- zinc-blende AlP, (110) surface plane, 9.7 Å film: SCAN electron affinity 4.7 eV
- rhombohedral GeBi2Te4 (R-3m, no. 166), atomically thin sheet, 2 layers: rev-vdW-DF2 electron affinity 4.4 eV
- trigonal InAlAsSb (P3m1, no. 156), (11-20) surface plane, 6.5 Å film: DFT-LDA electron affinity 4.5 eV
- trigonal ordered Cd0.5Zn0.5Te (P3m1, no. 156), (11-20) surface plane, 9.0 Å film: DFT (PBE) electron affinity 3.7 eV
- hexagonal GeC (P6_3/mmc, no. 194), atomically thin sheet, 1 layer: HSE06@PBE electron affinity 2.4 eV
- rhombohedral InGa4As4Sb (R3m, no. 160), (11-20) surface plane, 8.3 Å film: HSEsol electron affinity 3.8 eV
- MgZnO2 (C2/m), (010) surface, 7.5 Å film: hybrid DFT (HSE06) electron affinity 3.2 eV
- zirconium selenide (ZrSe2), atomically thin sheet: PBE+SOC electron affinity 5.1 eV
- rhombohedral GaBSb2 (R3m, no. 160), (11-20) surface plane, 6.1 Å film: DFT (PBEsol) electron affinity 3.9 eV
- trigonal ordered Na1.5Li1.5Sb (P3m1, no. 156), (11-20) surface plane, 5.1 Å film: HSE06@PBE (remark: doubtful: the k-mesh, or the interpolation on it, may be too coarse) electron affinity 1.8 eV
- Sb3N5 (Cmcm), (001) surface, 15.6 Å film: DFT (PBE) electron affinity 5.4 eV
- monoclinic tungsten molybdenum sulfide (WMo2S6) (Cm, no. 8), atomically thin sheet, 2 layers: vdW-DF-cx (remark: doubtful) electron affinity 4.3 eV
- cubic ScN, (001) surface plane, 15.8 Å film: DFT (r2SCAN) electron affinity 3.4 eV
- Ga2PAs (P3m1), (11-20) surface, 3.9 Å film: HSE06@PBE electron affinity 3.5 eV
- MoSSe (C2/m), sheet, 2 layers: r²SCAN+rVV10 electron affinity 4.2 eV
- monoclinic SnGeS2Se2 (Pm, no. 6), atomically thin sheet, 1 layer: DFT (PBEsol) (remark: doubtful) electron affinity 5.8 eV
- hexagonal gallium vanadium carbide (GaVC2) (P6_3mc, no. 186), (11-20) surface plane, 5.0 Å film: DFT (PBEsol) electron affinity 4.2 eV
- Sn2PbGe3Se6, atomically thin sheet: hybrid DFT (HSE06) (remark: doubtful) electron affinity 3.5 eV
- In2AlGaSe2Te2, atomically thin sheet: DFT (PBE) electron affinity 4.5 eV
- rhombohedral CuYOS (R3m, no. 160), (11-20) surface plane, 5.7 Å film: HSEsol electron affinity 2.1 eV
- rhombohedral ordered Na0.5Li0.5Cl (R-3m, no. 166), (11-20) surface plane, 11.3 Å film: DFT (r2SCAN) electron affinity 1.2 eV
- rhombohedral magnesium scandium gallium oxide (MgScGaO4) (R3m, no. 160), (11-20) surface plane, 8.2 Å film: DFT (PBEsol) electron affinity 2.7 eV
- indium phosphide (InP), (110) slab, about 8 Å thick, with As for the outermost P: HSE06@PBE electron affinity 3.6 eV
- orthorhombic Zn3S2Se (Imm2, no. 44), (100) surface plane, 3.8 Å film: DFT (PBEsol) electron affinity 2.7 eV